According to r2SCAN meta-GGA, the (100) surface of YGe3 in Cmcm (4.0 Å film) has a surface formation energy of 0.93 J/m².
At the r2SCAN meta-GGA level, the (11-20) face of AuSrP in P6₃/mmc (slab thickness = 8.6 Å) shows an ionization energy of 3.63 eV.